First-principles data

At the r²SCAN level, a (1 0 0) slab of lutetium silver sulfide LuAgS₂ [Pnma] shows an ionization potential (IP) of 6.38 eV. According to r²SCAN, a (1 0 0) slab of barium strontium lutetium hydride BaSrLuH₇ [C2/c] has an ionization potential (IP) of 4.28 eV. At the r²SCAN level, GaAgOS (1 0 0) [P2₁/c] shows an ionization potential (IP) of 5.15 eV. At the r²SCAN level, rhombohedral lanthanum aluminium oxide (101̄4) shows an ionization potential (IP) of 6.43 eV. According to r²SCAN+rVV10, La₂O₇C₂ (1 0 0) [P4₂/m] has an ionization potential (IP) of 6.56 eV. According to r²SCAN, Mn₁₃Ge₂I₂₄ (0001) [P3̄] has an ionization potential (IP) of 5.47 eV. According to r²SCAN+U, the (11-20) surface of MnGa2O4 [R-3] has an ionization potential (IP) of 5.87 eV. At the r²SCAN level, a (0 1 0) slab of magnesium zinc oxide MgZn₂O₃ [P2₁/c] shows an ionization potential (IP) of 5.74 eV. According to r²SCAN, a (1 0 0) slab of manganese gallium nitride MnGaN₂ [Pna2₁] has an ionization potential (IP) of 4.24 eV. At the r²SCAN level, a (1 1 1̄) slab of yttrium scandium oxide Y₇ScO₁₂ [C2/c] shows an ionization potential (IP) of 5.73 eV. According to r²SCAN, the (112) surface of CuAu-ordered GaAlAs2 [P-4m2] has an ionization potential (IP) of 5.40 eV. According to r²SCAN, the (0001) surface of Na7Bi2Nb5O21 [R-3] has an ionization potential (IP) of 5.54 eV.